{"formula": "3C-GaP", "case": "cadmium–magnesium complex (CdGa–MgGa), charge -1, spin 1/2, about Cs symmetry, nucleus: Mg with 4 P at 2.45 to 2.49 Å, part of the defect, 2.49 Å from the atom with the most spin", "xc": "r2SCAN on HSE06 geometries", "remark": "the isotropic part lacks core polarization", "isotropic ²⁵Mg hyperfine coupling a [MHz]": 1.18, "axial ²⁵Mg hyperfine coupling b (A∥ = a + 2b) [MHz]": -0.78}
{"formula": "hexagonal Ru", "sg": "P6_3/mmc", "case": "random substitution of ruthenium by chlorine, defect-to-lattice-site ratio 3.1:100, frozen ions, orientationally averaged", "xc": "PBEsol + Kubo-Greenwood", "residual resistivity [μΩ cm]": 27.6, "residual resistivity per defect concentration [μΩ cm per % of sites]": 8.8}
{"formula": "4H-SiC", "case": "boron–sulfur complex (BSi–SC), lowest-energy structure taken separately for each charge", "xc": "r²SCAN", "remark": "its two charges lie on unlike sites or axes; not checked against measurements", "transition level above valence band (+1/0) [eV]": 2.47, "pressure coefficient of the transition level's height above the valence band (+1/0) [meV/GPa]": 5, "pressure coefficient of the transition level's depth below the conduction band (+1/0) [meV/GPa]": -2}
{"formula": "single Cl-for-O substitution in an amorphous oxide with cation composition In:Ga:Zn = 1:1:4", "case": "site mean", "xc": "r²SCAN", "remark": "a learned potential made the glass; not checked against measurements; a lower hop is often missed; one hop doesn't show how mobile it is", "lowest single-hop barrier (charge +1, Cl moves to another place) [eV]": 1.30}
{"formula": "bare, unpassivated (-111) surface of the monoclinic polymorph of HfO2", "case": "surface Hf atom (bonded to 6 O, and to S of the adsorbate; 1.4 Å below the adsorbate-free surface's top heavy atom) beside intact adsorbed thiophene, θ = 0.76 nm⁻²", "xc": "PBEsol ΔSCF on r2SCAN+rVV10 geometries", "remark": "its lab check passed, but had no case like this; less sure for a transition metal in a compound", "core-level Hf 4f7/2 binding-energy shift (relative to the substrate's own line) [eV]": 0.08}
{"formula": "Al(CH3CH(CH2)CH3)3Cl on Al-terminated D0_23 ZrAl3(110)", "xc": "RPBE//rev-vdW-DF2", "remark": "the same calculation in rev-vdW-DF2 missed its lab check", "formation energy (against Al(s), CH4(g), HCl(g) and H2(g)) [eV]": 8.54}
{"formula": "periclase (MgO)", "case": "magnesium-site chromium (CrMg), charge +2, spin 1, about C2h symmetry, nucleus: Cr with 6 O at 1.92 to 1.99 Å, part of the defect and with the most spin", "xc": "HSE", "remark": "transition-metal guests' couplings missed their lab check; the orbital term is left out, and may be large", "principal ⁵³Cr hyperfine value (smallest in size) [MHz]": 1.60, "principal ⁵³Cr hyperfine value (middle in size) [MHz]": 42.1, "principal ⁵³Cr hyperfine value (largest in size) [MHz]": 42.4, "core-polarization part of the isotropic ⁵³Cr hyperfine coupling [MHz]": 57.0}
{"formula": "a-InZnO (In:Zn = 5:1)", "case": "O atom (bonded to 4 In; 2.80 Å from the defect) at an O vacancy (charge 0; the missing O was bonded to 3 In and 1 Zn; nearest metals In at 2.0 Å, In at 2.2 Å, In at 2.5 Å, Zn at 3.3 Å and In at 3.5 Å)", "xc": "HSE06 on r2SCAN geometries", "remark": "such values missed their lab check; a learned potential made the glass; it may ionize in a larger cell", "quadrupole coupling C_Q of ¹⁷O [MHz]": -2.17}
{"formula": "orthorhombic ZrSi2", "sg": "Cmcm", "case": "vacancy-mediated potassium diffusion, substitutional on the Si site, bound to V_Si, lattice parameters c < a < b, chemical-potential bounds set by elemental phases or spontaneous vacancies, no competing compounds", "xc": "optB86b-vdW on r2SCAN geometries", "remark": "the same calculation in r2SCAN missed its lab check; diffusion in real samples may be far faster", "activation energy of diffusion with equilibrium vacancies (Zr-rich) [eV]": 0.74, "activation energy of diffusion with equilibrium vacancies (Si-rich) [eV]": 1.75}
{"formula": "amorphous InGaZnO4 surface with OH at an areal density of 6.9 nm⁻²", "case": "surface Zn atom (bonded to 5 O; 3.2 Å below the adsorbate-free surface's top heavy atom) beside the adsorbed product of the step O-H* + O-AlMeCl* → (O)2AlCl* + CH4 (earlier: AlMe2Cl monomer binds at O-H and loses Me as CH4), θ = 0.86 nm⁻²", "xc": "PBEsol ΔSCF on r2SCAN+rVV10 geometries", "remark": "its lab check passed, but had no case like this; one small patch, and a learned potential made the glass; the surface is metastable, as it has a lower form; the product may have lower forms", "core-level Zn 2p3/2 binding-energy shift (relative to the substrate's own line) [eV]": 0.19}
{"formula": "CH3CH(CH3)OH* → CH3CH(CH3)O* + H* on acac-precovered Rh(111) (1.9 acac/nm²)", "case": "1.57 nm² cell, acac: acetylacetonate", "xc": "harmonic transition-state theory on rev-vdW-DF2", "remark": "this method missed its lab check on clean surfaces' barriers; the barrier may be too high, as the path starts above the reactants' lowest state; any barrier to entering the layer is left out; may be too fast, as any rise to the separated fragments isn't counted", "log10 of the reaction probability per collision from the gas (300 °C, if the layer doesn't block it)": -3.2}
{"formula": "bare InP(110)", "case": "W atom (in F5W; bonded to 5 F, and to P of the surface) of the adsorbed product of the step WF6 → WF5* + F*, coverage 0.68 per nm²", "xc": "r2SCAN on r2SCAN+rVV10 geometries", "remark": "the product may have lower forms", "Bader charge of W (ground state) [e]": 2.97}
{"formula": "gas-phase ion-pair formation e⁻ + Si(OMe)3(acac) → Si(OMe)3⁺ + acac⁻ + e⁻", "case": "acac: acetylacetonato", "xc": "ωB97M-V//ωB97X-D3(BJ)", "remark": "not checked against measurements", "thermochemical threshold energy at 0 K [eV]": 7.74}
{"formula": "Si on Ga's site with added H near the interface of Si3N4 on the polar faces of GaN", "case": "5.9 Å into the GaN from interface 1, the Ga face, (0001), of GaN against Si3N4", "xc": "HSE", "remark": "one site in one model; a metastable level; the passivant doesn't stay bonded at the defect; this method missed its lab check", "transition level above valence band of GaN (+2/+1) [eV]": 2.81, "transition level above valence band of GaN (+1/0) [eV]": 2.05}
{"formula": "orthorhombic Sb2Se3", "sg": "Pnma", "case": "selenium-site arsenic (AsSe), 4c Wyckoff site, 5 Sb neighbors at an average of 3.00 Å, chemical potentials referenced to the elemental phases (Δμi = 0)", "xc": "HSE", "remark": "not checked against measurements", "formation energy with Fermi level in mid gap [eV]": 0.99, "most stable charge with Fermi level in mid gap [e]": -1, "formation energy with Fermi level at valence band top (charge -1) [eV]": 1.71}
{"formula": "clean bixbyite-type In2O3(111)", "case": "etch step CCl4(g) → CCl3 (near the surface, with no covalent bond to it) + Cl (on 2 In), where the CCl3 is held as a cation (CCl4 breaking its C-Cl bond), simulation box with 1.78 nm² in-plane area", "xc": "r2SCAN+rVV10", "remark": "charges from the smooth valence density", "Bader charge of the reacting In atom at the transition state [e]": 1.89, "Bader charge of the reacting O atom at the transition state [e]": -1.24, "Bader charge of the reacting C atom at the transition state [e]": 0.42, "Bader charge of the reacting Cl atom at the transition state [e]": -0.58}
{"formula": "Si3Ge (P-4m2) with Tl on 12.5% of the Ge sites (1.5×10²¹ cm⁻³)", "case": "ordered alloy, periodic array of neutral dopants, at the undoped r2SCAN lattice, no spin-orbit coupling", "xc": "HSE06 on r2SCAN geometries", "remark": "not checked against measurements", "Fermi level below the valence band edge (undoped host with as many holes in jellium) [eV]": 0.434}
{"formula": "SiCl2* → SiCl* + Cl* on Si-terminated Mo3Si(110) with 14.8 Si/nm² preadsorbed", "case": "slab area 1.35 × 10⁻¹⁴ cm² per cell", "xc": "optB88-vdW//rev-vdW-DF2", "remark": "not checked against measurements; an adsorbed state may be short-lived; the surface itself rearranges; the layer rearranges into a higher form than its reference, and a lower one may exist; the layer has a lower arrangement that the search missed", "reaction energy (each species adsorbed separately) [eV]": -0.20}
{"formula": "orthorhombic Ni2Si", "sg": "Pnma", "case": "nickel-site manganese (MnNi), most stable of the symmetry-inequivalent sites", "xc": "r²SCAN", "Bader charge of Mn [e]": 0.64, "magnetic moment of Mn [μB]": 3.15, "relaxation volume [Å³]": 3.8, "shortest Mn-Si distance [Å]": 2.44, "shortest Mn-Ni distance [Å]": 2.52}
{"formula": "β-Si3N4(0001) with 6.0 NH2 and 6.0 NH per nm²", "case": "reaction N-H* + Al(iBu)3 → N-Al(iBu)2* + isobutane (first ligand exchange), 1.50 nm² cell", "xc": "r2SCAN+rVV10", "highest occupied level of the slab (before the step, relative to vacuum) [eV]": -4.24, "lowest unoccupied level of the slab (before the step, relative to vacuum) [eV]": -0.54, "change in the cell's outward dipole (at the transition state, from the surface before the step) [e Å]": -0.35}
{"formula": "cubic PdCu", "sg": "Pm-3m", "case": "(110)-oriented surface, outermost Pd atom of a relaxed 1×1 slab, Cu–Pd-terminated on both sides, thickness 16.9 Å, interlayer spacing 2.11 Å at the cleavage plane", "xc": "r²SCAN", "outward displacement from the bulk site [Å]": -0.02, "lateral displacement from the bulk site [Å]": 0.00, "Bader charge [e]": -0.25, "shortest Pd-Cu distance [Å]": 2.561}
{"formula": "wurtzite AlN", "case": "magnesium–vacancy complex (MgAl–VN), charge -1, spin 1/2, about Cs symmetry, nucleus: N with 4 Al at 1.88 to 1.90 Å, 1.9 Å from the atom with the most spin", "xc": "HSE", "principal ¹⁴N hyperfine value (smallest in size) [MHz]": 23.1, "principal ¹⁴N hyperfine value (middle in size) [MHz]": 23.4, "principal ¹⁴N hyperfine value (largest in size) [MHz]": 30.3, "core-polarization part of the isotropic ¹⁴N hyperfine coupling [MHz]": -1.78}
{"formula": "Hf0.5Zr0.5O2:Tb (Pca2₁, 18.8% cation-site substitution, 4.69% of O sites vacant for charge balance)", "case": "cell and ions relaxed to zero stress, single Hf13Zr13Tb6O61 SQS cell", "xc": "GGA-PBEsol", "remark": "the polar phase is strongly distorted; a more distorted form of the stress-free polar phase is lower", "mean static permittivity (at fixed strain)": 27.2, "static permittivity along the long axis a (at fixed strain)": 22.9, "static permittivity along b (at fixed strain)": 26.1, "static permittivity along the polar axis c (at fixed strain)": 32.4}
{"formula": "cubic Ir", "sg": "Fm-3m", "case": "H-N interstitial pair, 108-atom host supercell", "xc": "RPBE on rescaled r2SCAN geometries", "remark": "not checked against measurements; only an order of magnitude, with no vibrational entropy", "log10 of the equilibrium pairing constant (the pairs' concentration over the product of the lone atoms', all per host atom, in dilute solution at 100 °C)": 1.7, "log10 of the equilibrium pairing constant (the pairs' concentration over the product of the lone atoms', all per host atom, in dilute solution at 400 °C)": 1.5}
{"formula": "hydrogen-terminated silicon (110) with one Si-H bond per top-layer atom", "case": "etch step (*Si)(*SiH)2Si• + Br2(g) → (*Si)(*SiH)2SiBr + Br(g) (the dangling bond taking Br from Br2), simulation box with 1.25 nm² in-plane area", "xc": "rev-vdW-DF2//r2SCAN+rVV10", "remark": "not checked against measurements; without the halogen atom's spin-orbit coupling", "reaction energy (from the separated reactants to the separated products) [eV]": -1.26, "reaction energy (from the separated reactants to the adsorbed products, before desorption) [eV]": -1.88}
{"formula": "Mo(110), with half a layer of O in threefold hollows (2×1)", "case": "O atom (in C3H7O; bonded to C, and to 3 Mo of the surface) of reacted Ti(OiPr)4 (split into C9H21O3Ti (on Mo and O) and C3H7O (on Mo)), coverage 0.55 per nm²", "xc": "r2SCAN ΔSCF on r2SCAN+rVV10 geometries", "remark": "its lab check passed, but had no case like this; other products may be lower", "core-level O 1s binding energy (from the Fermi level, calibrated to one measured line) [eV]": 531.79}
{"formula": "sapphire (Al2O3)", "case": "vacancy–vacancy complex (VO–VO), μ_tot(q = +3) = 1 μB, μ_tot(q = +2) = 0 μB", "xc": "r²SCAN", "remark": "one charge is never the lowest (negative U); a lower electronic state was found; the pair isn't bound at some charges; such values missed their lab check", "emission width at 0 K (electron capture at charge +3) [eV]": 0.69}
{"formula": "C diffusion along the coincidence interface of W(001) with TiN(001)", "case": "8:9 lattice match, 45° rotation, strains of -0.2% and -0.2% in TiN", "xc": "RPBE", "remark": "the same calculation in r2SCAN missed its lab check; an idealized interface", "migration barrier of the interstitial C (along [010]) [eV]": 1.81, "migration barrier of the interstitial C (along [-100]) [eV]": 1.81}
{"formula": "HfAl2O5 in the amorphous state", "case": "one Kr atom, at one cell's bottleneck, in a ring of 5 Al and 5 O atoms, centred 1.17 Å from the nearest atom of the undisturbed glass, closest contact Kr to Al 2.48 Å, at the transition state", "xc": "r2SCAN+rVV10", "remark": "a learned potential made the glass; bonds of the glass change; a lower path may be missing", "harmonic wavenumber of the guest with the glass held still (highest mode) [cm-1]": 230, "harmonic wavenumber of the guest with the glass held still (2nd highest mode) [cm-1]": 200}
{"formula": "Re_3/ZnO(10-10) (wurtzite, bare surface)", "case": "most stable structure that is 3D or stands on the surface", "xc": "r2SCAN+rVV10", "shortest Re-Re distance within the cluster [Å]": 2.26, "shortest distance to a surface O atom [Å]": 1.96, "net Bader charge on the cluster [e]": 0.72, "net Hirshfeld spin moment on the cluster [μB]": 0.9, "adhesion energy against the free cluster frozen in this shape (positive if bound) [eV]": 5.94}
{"formula": "Co_3 cluster adsorbed on the α-cristobalite SiO2(101) surface at a coverage of 4.9 single silanols/nm²", "xc": "r2SCAN+rVV10", "remark": "this method missed its lab check; reactions weren't searched for, so a lower one may exist", "energy of a form that breaks surface bonds, relative to the lowest intact form [eV]": -1.98}
{"formula": "Sb6 adsorbed on single-layer 1T-SnS2", "case": "lowest-energy geometry found, no chemical reaction with the support", "xc": "HSE06+D3(BJ)//r2SCAN+rVV10", "remark": "the same calculation in r2SCAN+rVV10 missed its lab check", "binding energy per atom against isolated adatoms (positive if bound) [eV]": 1.64, "binding energy per atom against free atoms (positive if bound) [eV]": 2.49, "energy to split into adsorbed clusters of 4 and 2 atoms [eV]": 1.63}